vdW-DF-cx gives a (10-10) slab of Mg3Sc3Pd2Au (around 12 Å in thickness, indices relative to the ordered structure's axes, outermost Mg exchanged for Ca) a work function φ of 2.25 eV.
HISS gives the (110) surface of tetragonal ordered Hf0.6Ti0.4N (I4/mmm) (slab thickness = 8.8 Å) (remark: doubtful) a work function φ of 1.83 eV.
r2SCAN meta-GGA gives the (010) surface of SrRuSi2 (P21/m) (8.1 Å film) a work function φ of 3.32 eV.
optB88-vdW predicts that the (110) surface of tetragonal La3Zn2Al (P4/mmm) (slab thickness = 5.2 Å) has a work function φ of 3.01 eV.